Computed values

- Ga3Al2N4P in No. 160, +1% biaxial strain in the (10-10) plane, other dimensions held: DFT-PBEsol (remark: without LO-TO splitting) maximum zone-center phonon frequency (no LO-TO splitting) 697 1/cm
- Be2CdZn2S5 in R3m, +1% biaxial strain in the (11-20) plane: DFT-HSE06 (remark: without LO-TO splitting) maximum zone-center phonon frequency (no LO-TO splitting) 630 1/cm